Simulation summary

Compound & Space group & Case & Method & Result \\
\hline
NaNiSO$_{4}$F & C2/c, No. 15 & - & DFT-r2SCAN & average binding energy of the Na atoms 4.94 eV per atom; ΔV/V$_{0}$ on Na insertion (V$_{0}$ = volume of the Na-free host) 13.9 %; average potential vs. Na metal for complete Na removal 4.94 V; energy above the convex hull of competing phases for the host emptied of all sodium 75 meV per atom; energy above hull after full Na removal 75 meV per atom \\
NaMn4O8 & C2/m & element: Na & DFT-r2SCAN & average binding energy of the Na atoms 3.08 eV per atom; average potential vs. Na metal for complete Na removal 3.08 V; ΔV/V$_{0}$ on Na insertion (V$_{0}$ = volume of the Na-free host) 23.0 %; energy above the convex hull of competing phases for the host emptied of all sodium 71 meV per atom; average deinsertion voltage V$_{av}$ (100% of Na removed) 3.08 V \\